{"formula": "Al2 As3 In1", "sg": "Cmc2_1, orthorhombic", "xc": "DFT-PBEsol", "mean distance from Al to its 4 nearest neighbours [Å]": 2.459}
{"formula": "Ge1 Si1 Ti1", "sg": "C2/c, monoclinic", "case": "(001) slab, slab thickness = 8.7 Å", "xc": "DFT-PBE", "mean distance to the nearest neighbour [Å]": 2.533, "distance between the film's outermost nuclei [Å]": 6.966, "shortest distance between two atoms [Å]": 2.440}
{"formula": "Ag1 Mg14 Sb1", "sg": "P-6m2, hexagonal", "case": "neutral Sb on the Mg site (Sb_Mg) (next to 2 Ag and 10 Mg), 32-atom host supercell", "xc": "DFT-PBEsol", "density of states within about 0.4 eV of the Fermi level [states/eV per atom]": 0.395}
{"formula": "Ba3Zn2As4", "sg": "C2/m", "case": "(010) surface, 4.5 Å film", "xc": "PBE+D3(BJ)", "calculated band gap [eV]": 0.38}